Formula; Space group; Case; Functional; Result
Sn2In3IrLa3; #189; -; OFR2; electronic density of states near the Fermi level (within about 0.4 eV) 0.417 states/eV per atom
Ni3PtFe4; #123; Mn-for-Ni substitution (site 1 of 3), 1 in every 12 substituted; r²SCAN+rVV10; "electronic density of states near the Fermi level (within about 0.4 eV) 0.633 states/eV per atom; spin polarization near the Fermi level -56.01 %; net magnetic moment of the simulation cell (spin only) 59.18 Bohr magnetons; largest on-site spin moment 3.574 Bohr magnetons"